Computed values

At the SG4 level, Ti3WZn2 (space group P4/mmm, no. 123) shows a density of states N(E) averaged over approximately E_F ± 0.4 eV of 0.895 states/eV per atom.

According to DFT-r2SCAN, an yttrium substitutional in W (on 1 of 32 sublattice sites) has a density of states N(E) averaged over approximately E_F ± 0.4 eV of 0.399 states/eV per atom.

According to DFT-r2SCAN, the (100) surface of AgCuAu2Sn2 (space group Immm) (4.0 Å film) has a mean distance to the closest neighbouring atom of 2.674 angstrom, a film thickness t from the outermost nuclear positions of 3.420 angstrom and a smallest interatomic separation of 2.630 angstrom.

At the HSEsol+SOC level, a film, in (100) orientation, of CaAu2GaAl (~8 Å thick, outermost Al replaced by In) shows a calculated band gap E_g of 0.00 eV.

At the HISS level, the Zr2AuAg(100) surface (space group I4/mmm, no. 139) (film thickness 10.6 Å) shows a calculated band gap E_g of 0.00 eV.

At the DFT (LDA) level, the Hf3Zr2Ti2N7(100) surface (space group C2/m, no. 12) (film thickness 9.8 Å) shows a density of states N(E) averaged over approximately E_F ± 0.2 eV of 0.398 states/eV per atom.

According to DFT-PBEsol, CePdSb (space group P63/mmc, no. 194) has a net magnetic moment μ of 0.33 μB/atom. When CePdSb (hexagonal) is measured, the saturation moment per atom is 0.4 μB (4.2 K, magnetization isotherm).

At the DFT-PBEsol level, TiNb2As (space group I-4) shows a density of states N(E) averaged over approximately E_F ± 0.4 eV of 0.813 states/eV per atom, a modulus of rigidity (Hill average) of 63.98 GPa, a Hill Young's modulus E_H of 171.6 GPa, a C11 of 233.4 GPa, a C12 of 172.6 GPa and a C13 of 122.9 GPa.

At the PET-OMAD-S (machine-learned potential) level, ZrCuGaSe3 (space group Cmcm, no. 63) shows a ΔH_f of -0.79 eV/atom.

At the DFT-HSE06 level, the (110) surface of Fe6CoPt2Ni (space group P4mm) (5.8 Å film) (remark: doubtful: it includes the strain energy of another functional's geometry) shows a surface energy per unit area of 2.12 J/m^2.

According to DFT-r2SCAN, TiV5Sn2O2 (space group Amm2, no. 38) has a density of states N(E) averaged over approximately E_F ± 0.4 eV of 0.694 states/eV per atom.

According to DFT-PBEsol, cobalt at the nickel position (site 1 of 4) in NiFe (space group R3m, no. 160) (25% Co-doped) has an a-axis length of 2.478 angstrom, a c-axis lattice parameter of 48.78 angstrom, an average bond length at the dopant site (12 nearest neighbors) of 2.479 angstrom and a per-atom volume change ΔV/V_0 of 0.044 %.